Simulation summary

Ir (space group Fm-3m), (111) cleavage through a layer of substitutional Cu on Ir sites, 3.91 Cu atoms/nm² (1 per 4 primitive surface cells), charge-neutral supercell, cleaved between atomic layers 2.22 Å apart by RPBE on rescaled r²SCAN geometries (remark: not checked against measurements) => rigid ΔW<sub>sep</sub> per Cu atom (doped minus pure crystal) -0.21 eV, peak cohesive stress in unrelaxed cleavage, approximated by the stress at r2SCAN's peak-stress opening 34.7 GPa, peak traction change Δσ<sub>max</sub>/σ<sub>max</sub>,0 relative to the pure crystal (estimated at the r²SCAN peak opening) -7.1 %
SiH(NMe2)3 adsorbed on GaN(0001), with OH on three in four of the top Ga atoms and H2O on the rest, not dissociated, surface concentration 0.95E14 cm-2 by r²SCAN+rVV10 (remark: not checked against measurements; the slab has an unscreened polarization field; the surface is metastable, as it has a lower form) => E<sub>ads</sub> (negative for stable adsorption) -0.69 eV